Calculated properties

GGA-PBEsol gives the point defect Re_Zn in wurtzite SeZn (1 in 24) an energy of substitution of 5.16 eV.